Compound & Space group & System & Functional & Result \\
\hline
Ba2CaPbZr4O12 & I4/mmm & - & DFT (LDA) & volume 13.8 Å³/atom \\
In2GaAlAs4 & R3m & Ge substituting for In (site 2 of 2), 12.5% Ge & DFT (r2SCAN) & lattice constant a 4.162 Å; lattice constant c 40.74 Å; mean distance from the doped site to its 4 nearest neighbours 2.508 Å; change in volume per atom -0.434 % \\